First-principles data

PET-OMat-S (machine-learned potential) gives TaTi$_{3}$C$_{4}$ (Cmmm, No. 65) a bulk modulus B of 265 GPa.
GGA-PBEsol gives Li$_{3}$ScAs$_{2}$ (P$\bar{3}$m1, No. 164) a bulk modulus B of 61 GPa.
PET-OMAD-S (machine-learned potential) predicts that AlNbPt$_{2}$ (P4/mmm, No. 123) has a bulk modulus B of 215 GPa.
PET-OMAD-S (machine-learned potential) gives Al$_{5}$P$_{4}$Sb (I$\bar{4}$, No. 82) a bulk modulus B of 75 GPa.
MACE-MPA-0 (machine-learned potential) predicts that Li$_{2}$Lu$_{2}$STe$_{3}$ (C2, No. 5) has a bulk modulus B of 21 GPa.
GGA-PBEsol predicts that ZrAu$_{4}$Zn$_{3}$ (P4/mmm, No. 123) has a bulk modulus B of 140 GPa.
GGA-PBEsol predicts that FrCdI3 (Pm-3m) has a bulk modulus B of 23 GPa.
PET-OMAD-S (machine-learned potential) predicts that marcasite-type NiSb$_{2}$ has a bulk modulus B of 92 GPa.
PET-OMAD-S (machine-learned potential) predicts that LaYSe3 (Fdd2) has a bulk modulus B of 35 GPa.
GGA-PBEsol gives Sc$_{2}$NbAlC (P4/mmm, No. 123) a bulk modulus B of 133 GPa.
GGA-PBEsol gives Au2In3Sb (R3m) a bulk modulus B of 76 GPa.
GGA-PBEsol predicts that Y$_{3}$Ru$_{2}$Pt (P4/mmm, No. 123) has a bulk modulus B of 127 GPa.
GGA-PBEsol predicts that CaYSn$_{2}$ (P4/mmm, No. 123) has a bulk modulus B of 54 GPa.
GGA-PBEsol gives Cd$_{2}$HgZnTe$_{4}$ (Pm, No. 6) a bulk modulus B of 43 GPa.
GGA-PBEsol predicts that MgYCu$_{2}$Ga$_{2}$ (P$\bar{3}$m1, No. 164) has a bulk modulus B of 89 GPa.
SevenNet-l3i5 (machine-learned potential) gives CuGaSn2O6 (R3) a bulk modulus B of 133 GPa.